With r²SCAN, we obtain for half-Heusler YNiBi a calculated band gap of 0.29 eV.
With DFT-LDA, we obtain for the gallium aluminum antimonide GaAl$_{4}$Sb$_{5}$ (R3m) a V/N of 28.3 Å^3/atom.
Calculations on BeGeCTe (I2$_{1}$2$_{1}$2$_{1}$) (+1.5% isotropic strain within the (010) plane) with PET-MAD-S 1.6 (machine-learned potential) yield an elastic strain energy of 3.350 meV per atom and an avg. in-plane stress (+ = tension) of 2.071 GPa.
Calculations on the palladium nickel germanide PdNiGe$_{2}$ (P2$_{1}$/m) (-0.75% [010] uniaxial strain) with GGA-PBEsol yield a lattice parameter a of 5.536 Å, a b lattice parameter of 3.483 Å, a lattice parameter c of 6.013 Å, a calculated density of 8.892 g/cm³, an avg. NN distance r$_{NN}$ of 2.387 Å and a minimum distance from Pd to its nearest neighbors of 2.488 Å.
With HSE03, we obtain for an atomically thin sheet of molybdenum selenide MoSe$_{2}$ a calculated band gap of 1.90 eV.
Calculations on an atomically thin sheet of gallium telluride GaTe (in-plane uniaxial ε = +4%, ⊥ shortest lattice translation) with PBEsol+D3 yield a CBM effective mass of 0.21 m_0.
With PBE+U, we obtain for the sodium chromium oxide Na$_{2}$Cr$_{6}$O$_{13}$ (C2/m) a largest single-site spin moment (m$_{max}$) of 2.610 μ_B.
Calculations on Ta2W2C3N (Fmm2) with PW91 yield a calculated band gap of 0.00 eV.